Simulation summary

When the Pt_Si-Na_i complex in diamond cubic silicon (Fd-3m) (0 charge state, S = 1/2, symmetry close to C1) is calculated with r2SCAN on HSE06 geometries (remark: the ground state is unsure), the sum of Na atomic spin populations is 0.01 electrons, the sum of Pt atomic spin populations is 0.20 electrons and the sum of Si atomic spin populations is 0.80 electrons.